* Al1 Ni4 Si3 Y2 (space group C222), bismuth dopant on a silicon site (4-fold site), 1/9 substitution: HSE density of states within about 0.4 eV of the Fermi level 0.408 states/eV per atom